Calculated properties

crystal; space group; case; theory; remark; result
zirconium nitride; Fm-3m, cubic; B bound to the Zr vacancy, B adjacent to 3 N; r2SCAN; not checked against measurements; "binding energy of interstitial boron to the vacancy excluding ZPE (positive for attraction) 1.21 eV; ZPE-corrected binding energy of interstitial boron to the vacancy (positive for attraction) 1.21 eV"
hafnium; P63/mmc, hexagonal; B at a vacancy trap site, B adjacent to 6 Hf; RPBE on rescaled r²SCAN geometries; "not checked against measurements; a site further from the vacancy may bind it more"; "binding energy of interstitial boron to the vacancy excluding ZPE (positive for attraction) -0.03 eV; trapping energy of interstitial boron at the vacancy (positive if trapping is favourable, including r2SCAN zero-point energy) -0.03 eV"